[HSEsol] Sc2Ag2C (R-3m): density of states within about 0.2 eV of the Fermi energy = 0.333 states/eV per atom
[GGA-PBEsol] ScGaAl (Pnma), (100) surface, 9.9 Å film: density of states within about 0.2 eV of the Fermi energy = 0.773 states/eV per atom